DFT results

Q: What does vdW-DF-cx give for A15 AuNb3 (remark: doubtful: it includes the strain energy of another functional's geometry)?
A: The ΔEf is -0.09 eV atom⁻¹.